Simulation summary

crystal, symmetry, case, functional, remark, result
Pt2Zn5Au, I4/mmm, -, DFT-PBEsol, -, polycrystalline P-wave velocity 3.895 km/s; transverse sound velocity v_t of the polycrystalline aggregate 1.737 km/s; θ_D^el 239.8 K
B7N4P3, #119, -, GW (G0W0 from r²SCAN), -, calculated E_g^dir 1.831 eV
Co2SnPb3, #42, -, DFT (LDA), -, transverse sound velocity v_t of the polycrystalline aggregate 1.883 km/s; θ_D^el 235.7 K
HfNi2Cu, #139, -, DFT-PBEsol, -, electrical resistivity at 300 K 11.5 μΩ cm
Y4CS3, #139, -, DFT-PBEsol, without LO-TO splitting, highest optical phonon frequency at Γ 449 cm^-1
LuNbO4 (lutetium niobate), #36, -, HSE06+BSE, doubtful, E_B of the lowest-lying direct exciton 0.435 eV; first bright exciton energy E_X 4.306 eV; refractive index at 589 nm including excitonic effects 2.273
Hg4STe3, R3m, on the lattice of Cd4STe3, DFT (LDA), -, N(E) within ~0.2 eV of E_F 0.067 states/eV per atom
ScAgZnAl, #216, "(001) biaxial strain, ε = +2%", DFT-PBEsol, -, cell volume per atom 16.8 Å^3/atom